Simulation summary

Task: estimate the GGA-PBEsol result for the (001) facet of PbS2SeSn2 (space group Cmc2_1) (8.8 Å film).
Answer: ionization potential (IP) 4.70 eV

Task: estimate the SG4 result for La substituting for Sc in ScIrAu2 (space group P4/mmm) (1 in 8).
Answer: density of states within about 0.4 eV of the Fermi energy 0.201 states/eV per atom

Q: What does SCAN+rVV10 give for Ir3Rh (space group Fmmm)?
A: The V/N is 13.5 Å3/atom.

Q: What does mBJ give for Hg2O4S (space group P2/c)?
A: The hole eff. mass (directional harmonic avg.) is 0.668 mₑ.

Task: estimate the r²SCAN result for sulfur-site chlorine (ClS) in CaCu2GeS4 (space group I-42m) (1 in 16).
Answer: length of lattice vector a 5.847 Å, lattice parameter c 9.742 Å, average distance from the dopant site to its 3 nearest neighbors 2.623 Å and relative change in mean atomic volume 1.936 %

Task: estimate the r²SCAN result for a neutral vacant nickel site (VNi) (10-fold site) in Co4Ni8Y (space group C2/m) (26-atom cell, from the pure elements) (remark: doubtful: it includes the strain energy of another functional's geometry).
Answer: E_form 1.14 eV

Q: What does PET-OMAD-S (machine-learned potential) give for Ag2GeSeTe2 (space group Cmc2_1)?
A: The ΔE_f is -0.04 eV atom⁻¹.

Task: estimate the GGA-PBEsol result for the (100) surface of Ruddlesden-Popper Sr2TiO4 (space group I4/mmm) (9.7 Å film).
Answer: CBM depth below vacuum 2.20 eV

Q: What does r2SCAN+SOC give for Mo5NbTi (space group Fmm2)?
A: The density of states within about 0.2 eV of the Fermi energy is 0.798 states/eV per atom.

Task: estimate the HSE06 result for cobalt-site nickel (NiCo) in a sheet of AuCoF6 (1 in 4).
Answer: theoretical widest gap in the density of states around E_F 3.285 eV, theoretical gap between the highest occupied and lowest unoccupied levels 3.285 eV and largest on-site spin moment 3.137 Bohr magnetons

Q: What does HSE06 give for molybdenum-site nickel (NiMo) (site 1 of 2) in β′-MoO3 (1 in 8)?
A: The theoretical widest gap in the density of states around E_F is 1.953 eV, the theoretical gap between the highest occupied and lowest unoccupied levels is 1.953 eV, the total spin magnetic moment of the cell is 2 Bohr magnetons and the largest on-site spin moment is 0.956 Bohr magnetons.
Measurements on undoped MoO3 (Pnma) find a band gap of 2.9 eV.

Task: estimate the HSE06 result for the (010) surface of BeZnSe2 (space group Pmn21) (7.6 Å film).
Answer: theoretical min. direct gap 3.570 eV

Task: estimate the r2SCAN+D3(BJ)-ATM+SOC result for a neutral vacant scandium site (VSc) in AlInScY (space group F-43m) (32-atom cell, from the pure elements) (remark: doubtful: it includes the strain energy of another functional's geometry).
Answer: E_form 1.66 eV

Q: What does OFR2 give for LaScPd2 (space group P4/mmm) (remark: doubtful: it includes the strain energy of another functional's geometry)?
A: The ΔE_f is -0.78 eV atom⁻¹.

Q: What does GGA-PBEsol give for MgMoTi2 (space group P4/mmm)?
A: The C13 is 66.94 GPa, the C33 is 97.90 GPa, the C44 is 24.84 GPa, the Poisson's ratio (Voigt–Reuss–Hill average) is 0.336, the v_L (polycrystal) is 5.290 km/s and the v_t (polycrystal) is 2.630 km/s.

Q: What does rev-vdW-DF2 give for Cu3GeLa2 (space group Fmmm)?
A: The density of states within about 0.4 eV of the Fermi energy is 0.688 states/eV per atom.

Q: What does r²SCAN give for Cu4S6SiSn (space group Cm)?
A: The V/N is 18.7 Å3/atom.

Task: estimate the HSE06 result for a neutral oxygen self-interstitial (O_{i}) in AsO6SbSr (space group P312) (27-atom cell, from the pure elements) (remark: doubtful: it includes the strain energy of another functional's geometry).
Answer: E_form 1.67 eV

Q: What does GGA-PBEsol give for the (11-20) facet of CoIrO6Sr (space group P312) (7.6 Å film) (remark: doubtful)?
A: The largest on-site spin moment is 1.532 Bohr magnetons.

Task: estimate the SCAN+rVV10 result for a nanosheet of HfS2Se2Zr (space group C2/m) (5 layers).
Answer: CBM depth below vacuum 5.25 eV

Q: What does GGA-PBEsol give for Cs2InBr5 (space group I4mm)?
A: The electron effective mass is 0.45 mₑ.

Task: estimate the PET-OMAD-S (machine-learned potential) result for the (100) facet of BaPtSi3 (space group I4mm) (6.6 Å film).
Answer: surface formation energy 0.90 J m-2

Q: What does r²SCAN give for Cd substituting for Zn in BaIrZnIn (space group R3m) (1 in 8)?
A: The length of lattice vector a is 4.491 Å, the lattice parameter c is 18.15 Å, the average distance from the dopant site to its 6 nearest neighbors is 2.827 Å and the relative change in mean atomic volume is 0.998 %.

Q: What does GGA-PBEsol give for the (110) surface of HfZrCSi (space group P4/mmm) (12.5 Å film)?
A: The theoretical E_g is 0.00 eV.

Q: What does r²SCAN give for the (010) facet of MnPtRh3 (space group P2_1/m) (5.7 Å film) (remark: not the ground state; doubtful)?
A: The surface formation energy is 2.28 J m-2.

Task: estimate the r2SCAN+rVV10 result for the (100) facet of NiSiTh (space group I4_1md) (8.1 Å film).
Answer: density of states within about 0.2 eV of the Fermi energy 0.759 states/eV per atom

Q: What does r2SCAN+D3(BJ) give for a nanosheet of In2STe (space group R3m) (1 layer)?
A: The energy of cleavage is 0.27 J m-2.

Q: What does GGA-PBEsol give for a (001) film of Co3PtNi2 (about 10 Å thick) (remark: doubtful)?
A: The electron spin polarization in an energy window around E_F is -78.73 %.

Task: estimate the r2SCAN+SOC result for the (11-20) facet of AuGa3Sc2 (space group P3m1) (6.5 Å film).
Answer: density of states within about 0.2 eV of the Fermi energy 0.716 states/eV per atom

Q: What does vdW-DF3-opt1 give for Ti6AlSn (space group P-3m1) (remark: doubtful: it includes the strain energy of another functional's geometry)?
A: The ΔE_f is -0.30 eV atom⁻¹.

Q: What does HSE06 give for AlAu3Sr2 (space group Pmm2)?
A: The density of states within about 0.4 eV of the Fermi energy is 0.470 states/eV per atom.

Task: estimate the r²SCAN result for CrFeIr6 (space group Pmma) (remark: not the ground state).
Answer: V/N 13.8 Å3/atom